| Compound | Symmetry | System | Method | Result | experimental value |
|---|---|---|---|---|---|
| trigonal Al3B3As4Sb2 | P3m1 | - | r2SCAN | lattice parameter a 3.809 Å; unit-cell edge length c 19.11 Å; ρ_calc 4.541 g/cm^3; average distance from each atom to its closest neighbor 2.291 Å | - |
| monoclinic Be2Sn2P3As | C2 | - | r2SCAN | lattice parameter a 12.24 Å; lattice constant b 5.458 Å; unit-cell edge length c 5.459 Å; ρ_calc 4.299 g/cm^3; average distance from each atom to its closest neighbor 2.286 Å; β (conventional cell) 116.3 deg | - |
| hexagonal Ni3AuIn2 | P6/mmm | (0001)-plane biaxial strain: -0.8% | r2SCAN | lattice parameter a 5.100 Å; unit-cell edge length c 4.388 Å; ρ_calc 10.12 g/cm^3; average distance from each atom to its closest neighbor 2.581 Å; shortest bond length from Au to its first coordination sphere 2.550 Å; distance from Au to its farthest first-shell neighbor 2.550 Å | - |
| orthorhombic CsPbBr3 | - | - | r2SCAN | lattice parameter a 9.851 Å; lattice constant b 4.610 Å; unit-cell edge length c 16.94 Å; ρ_calc 5.006 g/cm^3; average distance from each atom to its closest neighbor 3.117 Å | a = 5.874 Å (perovskite, on the paper's own axes), density 4.87 g/cm³ (orthorhombic, 300 K) |
| 4H-SnS2 | - | under 4 GPa | r2SCAN+D3(BJ) | lattice parameter a 3.609 Å; unit-cell edge length c 11.12 Å; ρ_calc 4.839 g/cm^3; average distance from each atom to its closest neighbor 2.544 Å; shortest bond length from Sn to its first coordination sphere 2.543 Å; distance from Sn to its farthest first-shell neighbor 2.546 Å | SnS2 (P-3m1) at ambient pressure: density 4.5 g/cm³ (288 to 298 K); SnS2 (berndtite-4H, P63mc) at ambient pressure: a = 3.65, c = 11.8 Å |
| orthorhombic MoCo5Pt6 | Immm | - | PBEsol | lattice parameter a 3.764 Å; lattice constant b 7.441 Å; unit-cell edge length c 11.32 Å; ρ_calc 16.36 g/cm^3; average distance from each atom to its closest neighbor 2.628 Å; shortest bond length from Mo to its first coordination sphere 2.631 Å | - |
| orthorhombic K4Cu2PSb | Amm2 | - | PBEsol | lattice parameter a 6.066 Å; lattice constant b 10.15 Å; unit-cell edge length c 7.458 Å; ρ_calc 3.154 g/cm^3; average distance from each atom to its closest neighbor 2.802 Å | - |
| PdNi6Sn4 | P3m1 | - | PBEsol | lattice parameter a 4.252 Å; unit-cell edge length c 10.39 Å; ρ_calc 9.526 g/cm^3; average distance from each atom to its closest neighbor 2.502 Å | - |